CoAsS (P213): theory against experiment

Lattice constant a. Experiment gives 5.61 Å (cobaltite), 5.56 Å (F0_1 (cobaltite/ullmannite group, listed as F1)), 5.6 Å (cobaltite, NiSbS type, 298 K, X-ray diffraction) and 5.57 Å (cobaltite). Calculations give 5.498 Å with PBEsol, 5.557 Å with r2SCAN and 5.535 Å with HSE06.

Density. Experiment gives 6330 kg/m³, or 6.33 g/cm³ (cobaltite), 6.275 g/cm³ (cobaltite, NiSbS type, 298 K, X-ray diffraction) and 6.4 g/cm³ (cobaltite). Calculations give 6.498 g/cm³ with HSE06, 6.629 g/cm³ with PBEsol, 6.47 g/cm³ with r2SCAN+rVV10, 6.34 g/cm³ with PBE and 6.41 g/cm³ with r2SCAN.